First-principles data

crystal & system & functional & remark & result \\
\hline
BAs (space group F-43m) doped with Sn to 1.1×10²¹ cm⁻³ (3.12% substitution of B) & neutral dopants in a periodic supercell, undoped r2SCAN lattice parameters, without SOC & LAK on r²SCAN geometries & the same calculation in HSE06 missed its lab check & calculated change in the band gap (undoped host with as many electrons in jellium) -0.009 eV; optical effective mass (undoped host with as many electrons in jellium) 0.377 m_e; unscreened plasma energy (undoped host with as many electrons in jellium) 2.04 eV \\
Sb-doped cubic SrTiO₃ (Pm-3m) with 3.7% of the Ti sites substituted (6.2×10²⁰ cm⁻³) & neutral dopants in a periodic supercell, undoped r2SCAN lattice parameters, without SOC & TASK on r²SCAN geometries & the same calculation in HSE06 missed its lab check; forms that distort the whole host were lower & calculated change in the band gap (undoped host with as many electrons in jellium) 0.059 eV; optical effective mass (undoped host with as many electrons in jellium) 0.746 m_e; unscreened plasma energy (undoped host with as many electrons in jellium) 1.07 eV \\
InN (P63mc) with Sn on 2.78% of the In sites (8.9×10²⁰ cm⁻³) & periodic array of neutral dopants, at the undoped r2SCAN lattice, no spin-orbit coupling & LAK on r²SCAN geometries & the same calculation in HSE06 missed its lab check & calculated change in the band gap (undoped host with as many electrons in jellium) -0.018 eV; rise of the absorption edge (undoped host with as many electrons in jellium) 1.662 eV; optical effective mass (undoped host with as many electrons in jellium) 0.413 m_e; unscreened plasma energy (undoped host with as many electrons in jellium) 1.72 eV \\
CdTe (space group F-43m) doped with 4.5×10²⁰ cm⁻³ Li occupying 3.12% of the Cd sublattice & periodically repeated neutral impurity, at the pure host's r2SCAN+rVV10 lattice constants, SOC not included & HSE06 on r²SCAN geometries & this method missed its lab check & calculated change in the band gap (undoped host with as many holes in jellium) 0.000 eV; rise of the absorption edge (undoped host with as many holes in jellium) 0.265 eV; optical effective mass (undoped host with as many holes in jellium) 0.591 m_e; unscreened plasma energy (undoped host with as many holes in jellium) 1.03 eV \\